Compound & Functional & Remark & Result \\
\hline
Sb(0001)/Co-terminated CoSi(111) & r²SCAN+rVV10 & - & interfacial cleavage energy 0.96 J m-2; θc 0 degrees; interfacial distance 1.96 angstrom \\
AlGaAs₂(112) [zincblende (110)] on a MgAl₂O₄(110) substrate & r²SCAN+rVV10 & - & work of separation (WoS) 1.40 J m-2; minimum interfacial distance 1.80 angstrom; interface dipole potential 1.39 eV \\
Bi₂Te₃(0001) on a Bi₂In₄S₉(001) substrate & r²SCAN+rVV10 & - & work of separation (WoS) 0.32 J m-2; minimum interfacial distance 3.43 angstrom; interface dipole potential -0.22 eV \\
CdO(100) on an InSe(0001) (P-6m2) substrate & r²SCAN+rVV10 & - & work of separation (WoS) 0.49 J m-2; minimum interfacial distance 2.93 angstrom; interface dipole potential 0.25 eV \\
Na(110) on TaN(10−11) (ε-TaN structure) & r²SCAN+rVV10 & - & interfacial cleavage energy 1.25 J m-2; work of adhesion (capped at twice the metal surface energy) 0.53 J m-2; θc 0 degrees; interfacial distance 1.78 angstrom \\
Ba₃As₁₄(001) on a P(010) substrate & r²SCAN+rVV10 & - & work of separation (WoS) 0.20 J m-2; minimum interfacial distance 3.37 angstrom; interface dipole potential -0.18 eV \\
Cu₂ZnSnSe₄(100) on an AlAs(100) substrate & r²SCAN+rVV10 & - & work of separation (WoS) 2.42 J m-2; minimum interfacial distance 2.35 angstrom; interface dipole potential -0.14 eV \\
LaSb(100) on a CsH(100) substrate & r²SCAN+rVV10 & this method failed a lab check: work of separation & work of separation (WoS) 0.54 J m-2 \\